First-principles data

Calculations on the F-vacancy pair (F_{O}–V_{O}) in o-HfO2 (space group Pca21, No. 29) (charge 0, spin 1/2, on the O site with 3 Hf at a mean 2.10 Å and the O site with 4 Hf at a mean 2.18 Å, about C1 symmetry, nucleus: Hf with 6 O at 2.06 to 2.22 Å, 3.25 Å from the atom with the most spin) with PBEsol on HSE06 geometries (remark: hardly checked against measurements for such a metal; the electron may be partly the host's own; the orbital term is left out, and may be large; the isotropic part lacks core polarization) yield a ¹⁷⁷Hf Fermi contact hyperfine interaction of 4.14 MHz and a dipolar ¹⁷⁷Hf hyperfine coupling constant T (A∥ = a_iso + 2T) of 5.80 MHz.
With LAK on r2SCAN geometries, we obtain for an O atom (bonded to 1 In, 1 Ga and 2 Zn; 3.78 Å from the defect) at two interstitial H from a split H2 (charge 0; as one H on metal and a hydroxyl; the metals nearest to either H are Zn at 1.7 Å, Zn at 1.8 Å, Zn at 2.2 Å, In at 2.6 Å and In at 2.8 Å) in a-In–Ga–Zn–O with cation ratio In:Ga:Zn = 2:1:3 (remark: such values missed their lab check; a learned potential made the glass) a ¹⁷O NMR quadrupolar coupling parameter C_Q of -2.94 MHz.
With r2SCAN+rVV10, we obtain for (001)-oriented tetragonal P4mm PbTiO3 sandwiched between SrO-terminated SrRuO3(001) (bottom) and Pd(001) (top), with the electrodes shorted (17 cation planes thick, ending in TiO2, cubic perovskite SrRuO3 and fcc Pd strained to fit the film, abrupt single-domain model, polarized away from the top interface, planes counted from the interface that the polarization points away from) (remark: not checked against measurements) a DOS at the Fermi level in cation layer 13 of 0.072 per eV per cation, a DOS at the Fermi level in cation layer 14 of 0.0027 per eV per cation, a DOS at the Fermi level in cation layer 15 of 0.35 per eV per cation, a DOS at the Fermi level in cation layer 16 of 0.0046 per eV per cation and a DOS at the Fermi level in cation layer 17 of 0.28 per eV per cation.
Calculations on Ga/V co-substituted Pca2₁ ZrO2 (Ga on 9.38% of cation sites, V on 9.38% of cation sites) (stress-free, one quasi-random Zr26Ga3V3O64 cell, single domain, axis 1 the long one and 3 along the polarization as counted from fluorite) with r2SCAN+rVV10 (remark: not checked against measurements; the polar phase is strongly distorted) yield a d33 of 0.3 pm/V, a d31 of -9.1 pm/V, a d32 of -2.9 pm/V, a d15 of -10.1 pm/V, a d24 of 12.3 pm/V and an effective piezoelectric coefficient d33,f of a clamped film along c of -2.87 pm/V.
Calculations on the band of the O-H stretch of hydrogen-bonded OH bonded to Hf and Si (one mode per cell) at the reacting site before the step O-H* + O-Hf(OH)3* → (O)2Hf(OH)2* + H2O (earlier: HfCl4 binds at O-H and loses Cl as HCl, then H2O replaces the grafted group's Cl with OH, releasing HCl (three times)) on amorphous SiO2 slab bearing 4.1 OH per square nanometer of surface (1.5 nm² cell) with PBEsol (remark: not checked against measurements; one small patch, and a learned potential made the glass; rough, from few k-points) yield an IR intensity per cell summed over both in-plane directions of 1600 km/mol.
With r2SCAN on HSE06 geometries, we obtain for N on As's site next to Se on As's site in zinc-blende GaAs (space group F-43m) (charge 0, spin 1/2, about Cs symmetry, nucleus: Ga with 1 N at 2.04 Å, 2 As at 2.50 Å and 1 Se at 2.70 Å, with the most spin) (remark: this charge is never the stable one; the cell is far too small for this state) a net spin within the atom's Voronoi cell of 0.086 electrons.
Calculations on an ordinary Si-Si bond close to the interface of SiO2 with Si0.75Ge0.25(001) coherently strained to Si (1.6 Å into the Si0.75Ge0.25 from interface 1) with HSE06 (remark: one site in one model; one charge is only metastable; this method missed its lab check) yield a thermodynamic charge transition level ε(+2/+1) referenced to the Si0.75Ge0.25 valence band maximum of -0.30 eV, a thermodynamic charge transition level ε(+2/0) referenced to the Si0.75Ge0.25 valence band maximum of -0.71 eV and a thermodynamic charge transition level ε(+1/0) referenced to the Si0.75Ge0.25 valence band maximum of -1.12 eV.
With HSE06, we obtain for K on Mg's site in MgO (space group Fm-3m) (remark: a charge may not be stable; a further charge may be stable; not checked against measurements) a max. stable charge state q of 1 e.
With HSE06 at r2SCAN's lattice, we obtain for the Al-Si pair (Al_{Ga}–Si_{Ga}) in hexagonal GaN (charge +1, Cs symmetry, local vibrational mode: the 2nd highest of 9 found about its light atoms, mainly a stretch of N-Si) (remark: further local modes may be missing; may lie within the host's longitudinal optical band) a mode frequency (harmonic) of 782 cm^-1.
With r²SCAN, we obtain for the N-Nb pair (N_{S}–Nb_{Mo}) in 2H-MoS2 (2H polytype, at the measured lattice, charge 0, atom: N with 2 Mo at 2.00 Å and 1 Nb at 2.02 Å, part of the defect) a net Bader charge on N in the ground state of -1.15 e.
Calculations on Sc substituting for Zn in zinc-blende ZnS (in the growth that favours it most, with chemical potentials relative to the elements of -2.56 eV for Sc and 0 eV for Zn) with r2SCAN with HSE06 band edges + a polaron self-interaction correction (remark: not checked against measurements) yield a defect formation energy at the valence band maximum (q = 0) of 1.68 eV.
Calculations on an In atom (bonded to 5 O at 2.08 to 2.20 Å) in amorphous In-Ga-Zn oxide (In:Ga:Zn = 1:4:1) (defect-free, quenched sample 6) with r2SCAN with semicore states (remark: such values missed their lab check, which had only other elements; a learned potential made the glass; the sign means little, as η is near 1) yield a ¹¹⁵In NQCC (C_Q) of 175 MHz.